Crystal  Space group  Method  Bulk modulus [GPa]
Ge2HgO5  No. 2  r2SCAN  132
AlBaH6Na  No. 14  r2SCAN  30
Cu2O4Sc  No. 15  r2SCAN  186
AlAs7C8Ta16  No. 187  r2SCAN  227
Fe3B7O13I  R3c  r2SCAN  150
Pt5SiSn  No. 123  r2SCAN  224
GePt5  No. 65  r2SCAN  239
AlNi2Ta  No. 225  r2SCAN  211
CuF6Sr2  No. 64  r2SCAN+U  73
Al7CoO32W8  No. 8  r2SCAN+U  265
Cr4InLiS8  No. 216  r2SCAN  78
Ba6O8Zr  No. 225  r2SCAN+rVV10  83
GaPZr4  No. 124  r2SCAN+rVV10  129
BaIn2Pt3  No. 191  r2SCAN  111
CaCo2Si3  No. 139  r2SCAN  125
Cu2GeHgSe2Te2  No. 5  r2SCAN+rVV10  60
B36Sc17V  No. 166  r2SCAN  198
Li2Sm2Zn15  No. 166  r2SCAN  84
AsInTe2  No. 160  r2SCAN+rVV10  28
Na6Pb3P4S16  R3m  r2SCAN  25
Ge3Hf5  No. 140  r2SCAN  139
Mn2CoGe  Imm2  r2SCAN  115
Ag8In3  C2/m  r2SCAN  90
Ga4P4SZn  No. 160  r2SCAN  85